orthorhombic CaBrCl in Pmn21, orthorhombic; r²SCAN+rVV10; energy above competing phases: 35 meV/atom